Computed values

Q: What does GGA-PBEsol give for rock-salt indium arsenide (with the lattice vectors of InP)?
A: The elastic constant C44 is 19.35 GPa, the polycrystalline Poisson's ratio ν (Hill average) is 0.349, the polycrystalline P-wave velocity is 4.688 km/s, the v_t (polycrystal) is 2.260 km/s and the Debye temperature (elastic) is 277.4 K.
In experiments on unstrained InAs (F-43m), the Poisson's ratio is 0.3, the longitudinal speed of sound is 4.35 km/s and the transverse speed of sound is 2.35 km/s. In experiments on unstrained InAs (sphalerite, F-43m), the Debye temperature is 249 K.

Task: estimate the r²SCAN result for Cs2AgAuTe2 in P-6m2.
Answer: bulk modulus 28 GPa

Task: estimate the PET-MAD-S 1.6 (machine-learned potential) result for SrCa3Ir2Ag2N2 in Pmna.
Answer: modulus of rigidity (Hill average) 36.36 GPa, Hill-averaged Young's modulus 93.90 GPa, highest Γ-point phonon frequency of the simulation cell 800.1 cm-1, ΔE vs. Fmmm order -2.179 meV/atom, polycrystalline Poisson's ratio ν (Hill average) 0.291 and polycrystalline P-wave velocity 4.268 km/s

Q: What does GGA-PBEsol give for ordered PuAs0.75P0.25 in Pm-3m (+1.5% biaxial strain parallel to (001))?
A: The V/N is 24 A^3/atom.

Q: What does GGA-PBEsol give for Pt3Ni3Cd2 in Pmmm?
A: The magnetic moment is 0.2 μ_B/atom.

Task: estimate the MACE-MPA-0 (machine-learned potential) result for MoCd12 in Im-3.
Answer: ΔE_f 0.1 eV per atom

Task: estimate the HSE06 result for lithium aluminate (LiAlO2) in I-42d (I-42d atomic arrangement).
Answer: calculated VBM–CBM gap 7.0 eV

Task: estimate the rev-vdW-DF2 result for calcium disulfide (CaS2) in P-3m1.
Answer: ΔE_f -0.9 eV per atom

Q: What does MS0 give for UMn2Sn2 in I4/mmm (remark: not the ground state; doubtful: the average over energy may be far from the value at the Fermi level itself, and can even change the other way)?
A: The DOS within ~0.2 eV of E_F is 1.118 states/eV per atom.

Task: estimate the SevenNet-l3i5 (machine-learned potential) result for Pd12In3Sn in P4/mmm.
Answer: bulk modulus 145 GPa

Task: estimate the PET-OMat-S+D3(BJ) (machine-learned potential) result for Ti3PtS8 in R-3m (+4.5% biaxial strain parallel to (0001)).
Answer: V/N 20 A^3/atom

Q: What does LDA give for Zn2PN3 in Cmce?
A: The average electron effective mass is 0.51 m₀.

Task: estimate the rMS-RPBEl result for Ca3YTe4 in Cmmm.
Answer: ΔE_f -1.6 eV per atom

Task: estimate the r2SCAN+D3(BJ) result for SbAsSe4 in P-1.
Answer: average electron effective mass 0.37 m₀

Q: What does vdW-DF-cx give for VCoSi in Pnma (+3.6% shear deformation between [100] and [010])?
A: The DOS within ~0.4 eV of E_F is 0.736 states/eV per atom.

Task: estimate the r²SCAN result for Cr3PtAu4 in P2/m (+1.2% uniaxial strain along [100]).
Answer: calculated VBM–CBM gap 0.0 eV

Q: What does rev-vdW-DF2 give for VPtSe3Te in C2/m?
A: The calculated VBM–CBM gap is 0.0 eV.

Task: estimate the PET-OMat-S (machine-learned potential) result for TiMo3 in Fm-3m.
Answer: modulus of rigidity (Hill average) 57.10 GPa, Hill-averaged Young's modulus 157.3 GPa, elastic constant C11 324.4 GPa, elastic constant C12 158.9 GPa, elastic constant C44 44.37 GPa and polycrystalline Poisson's ratio ν (Hill average) 0.378

Q: What does rigid-ion Morse (force field) give for Al2Si2O7 in Fd-3m?
A: The V/N is 9 A^3/atom.

Q: What does GGA-PBEsol give for uranium nitride chloride (UNCl) in P4/nmm ([001] axis strained uniaxially by +1%)?
A: The magnetic moment is 0.7 μ_B/atom.

Task: estimate the LDA result for TiIr2Ni in I-4m2 (with the lattice vectors of TiCo2Ni).
Answer: DOS within ~0.2 eV of E_F 1.160 states/eV per atom, Fermi velocity averaged over the Fermi surface 2.166 10⁵ m/s and largest single-site spin moment (m_max) 0.000 μB

Task: estimate the PET-MAD-S 1.6 (machine-learned potential) result for CaMoS4 in I41/a.
Answer: V/N 24 A^3/atom

Task: estimate the LDA result for FeB in Pnma (spins parallel).
Answer: calculated VBM–CBM gap 0.0 eV
When FeB (Pnma) is measured, the band gap is 0 eV (a metal, no gap).

Q: What does MACE-MPA-0 (machine-learned potential) give for Ag7Ni3 in C2/m?
A: The ΔE_f is 0.2 eV per atom.

Task: estimate the rev-vdW-DF2 result for As2SSe2 in R-3m (+2.4% uniaxial strain along [11-20], other dimensions held).
Answer: calculated VBM–CBM gap 0.2 eV
In the lab, unstrained As2SSe2 (amorphous) shows an optical gap of 1.94 eV.

Q: What does DD-r2SCANH give for Ga3AlP2As2 in Fmm2 (+0.5% biaxial strain parallel to (100))?
A: The calculated VBM–CBM gap is 2.0 eV.

Task: estimate the PET-OMat-S (machine-learned potential) result for Cr3Co4Sn2 in P-3m1 (remark: not the ground state).
Answer: elastic constant C44 51.53 GPa, polycrystalline Poisson's ratio ν (Hill average) 0.337, polycrystalline P-wave velocity 5.245 km/s, v_t (polycrystal) 2.600 km/s and Debye temperature (elastic) 365.2 K

Q: What does B1WC give for CuAu-type copper gallium telluride?
A: The calculated lowest direct band-gap energy E_dir is 0.748 eV and the median optical transition energy is 4.176 eV.
In the lab, CuGaTe2 (chalcopyrite, I-42d) shows a band gap of 1.23 eV.

Q: What does r²SCAN give for MgCd4Zn2Te7 in Imm2?
A: The ΔE_f is -0.6 eV per atom.

Task: estimate the vdW-DF-cx result for Sr2MgNbO6 in C2/m (-3% biaxial strain in the (001) plane).
Answer: DOS within ~0.2 eV of E_F 0.730 states/eV per atom

Q: What does HSE06+D3(BJ) give for C18H12Br4 in P-1?
A: The average electron effective mass is 0.70 m₀.

Q: What does GGA-PBEsol give for Pt5Ge in C2/m?
A: The V/N is 15 A^3/atom.